Calculated properties

Compound & Symmetry & Case & Method & Remark & Result \\
\hline
Ge1 O4 Si1 & I$\bar{4}$ & - & r2SCAN+D3(BJ) & - & maximum zone-centre vibrational frequency of the computational cell 1107 cm^-1; ΔE$_{mix}$ vs. I$\bar{4}$2d SiO$_{2}$ and I$\bar{4}$2d GeO$_{2}$ 10.04 meV per atom \\
W-Mo compound W$_{3}$Mo & P4/mmm & - & TM & - & cell volume per atom 15.8 Å3/atom \\
Ge1 Hf1 O8 Sn2 & Pmmm & - & r2SCAN+rVV10 & - & m$_{e}$* 0.28 m_0 \\
Hf1 S1 Se5 Ti2 & P3m1 & at the lattice parameters of HfSn$_{2}$SSe$_{5}$ & r2SCAN+D3(BJ) & - & mean nearest-neighbour distance 2.607 Å; mean bond length between the Ti site and its 6 nearest neighbours 2.607 Å \\
Zr$_{2}$AlSi$_{2}$ (zirconium aluminum silicide) & Immm & - & MACE-MPA-0 (machine-learned potential) & - & lowest zone-centre optic mode frequency (negative when imaginary) 109.6 cm^-1 \\
C1 N3 Zr4 & Cmmm & - & HSE06 & - & theoretical band gap E$_{g}$ 0.00 eV \\
Ti5VAl2C4 & P3m1 & - & HSE06 & - & near-Fermi-level density of states (DOS, window half-width ≈ 0.4 eV) 0.264 states/eV per atom \\
Ti-Ta-Al compound Ti$_{2}$TaAl$_{9}$ & Fmmm & - & EAM (force field) & doubtful: it relaxed to a cell whose proportions differ from the given one's by over 8% & lowest zone-centre optic mode frequency (negative when imaginary) -33.03 cm^-1 \\